Ba2GaSe (space group No. 63), (001) slab, 4.5 Å slab by PET-OMAD-S (machine-learned potential) => surface energy γ 0.46 J/m2